DFT results

Within PET-MAD-S 1.6 (machine-learned potential), a neutral Ta antisite on the Zr site (Ta(Zr)) in a sheet of TaZr₂S₆ (27-atom cell, from the pure elements) is found to have an energy of formation of 2.13 eV.
A substitutional Pb impurity at the Ga site (Pb(Ga)) in GaNa₃F₆ (space group R-3, no. 148) (1 in 4) was studied in DFT (PBEsol), where its energy of substitution equals 3.76 eV.
AlAg₂Ba(10-10) (space group P6₃/mmc, no. 194) (7.9 Å film) was studied in DFT (PBEsol), where its computed energy gap equals 0.00 eV.
A neutral Ni-site vacancy (V(Ni)) (site 2 of 3) in Al₄Ni₅Zr (space group P4/mmm, no. 123) (40-atom cell) was studied in DFT-LDA, where its DOS within ~0.4 eV of EF equals 0.579 states/eV per atom.
AlW₆Ta (space group P4/mmm, no. 123) was studied in r²SCAN+rVV10, where its DOS within ~0.4 eV of EF equals 0.656 states/eV per atom.
Ni₆BSn₂(111) (space group Fm-3m, no. 225) (17.4 Å film) was studied in HSE06 hybrid DFT, where its E_vac − EF equals 4.86 eV.
Al₂PSb (space group I-42d, no. 122) was studied in DFT (PBEsol), where its cell volume per atom equals 24.4 Å3/atom.
Au₂MnMg(110) (space group P4/mmm, no. 123) (11.3 Å film) was studied in DFT-LDA, where its magnetization M equals 1.03 μB/atom.
Os₂U (space group P6₃/mmc, no. 194) was studied in DFT (PBEsol), where its DOS within ~0.4 eV of EF equals 1.816 states/eV per atom.
Within AM05, In₅Hf₆Sb(010) (space group Cmmm, no. 65) (6.6 Å film) (remark: doubtful: it includes the strain energy of another functional's geometry) is found to have a surface formation energy of 1.50 J/m².
MoWGe₂Si₂ (space group Amm2, no. 38) was studied in r2SCAN meta-GGA, where its length of lattice vector a equals 4.616 angstrom, its b equals 4.621 angstrom and its c-axis length equals 7.993 angstrom.
Within PET-OMAD-S (machine-learned potential), BeMgSi₂As₂P₂ (space group C2, no. 5) is found to have a cell volume per atom of 19.7 Å3/atom.
CsLiTlBi (space group R3m) was studied in DFT (PBEsol), where its mh* (harmonic average over directions) equals 0.346 m_e, its G_VRH equals 9.06 GPa, its Young's modulus E in the Hill approximation equals 23.07 GPa, its C11 equals 32.65 GPa and its C12 equals 13.79 GPa.
Al₃Pt(100) (space group Pnma, no. 62) (10.2 Å film) was studied in AM05, where its E_vac − EF equals 4.15 eV.
The (001) surface of FeTi2O5 (space group Cmcm) (10.0 Å film) was studied in r2SCAN meta-GGA, where its electron affinity χ equals 3.45 eV.
Within r2SCAN meta-GGA, Ge substituting for C (next to 4 Sn) in SnSi3C (space group Imm2) (1 in 10) is found to have a DOS within ~0.4 eV of EF of 0.075 states/eV per atom.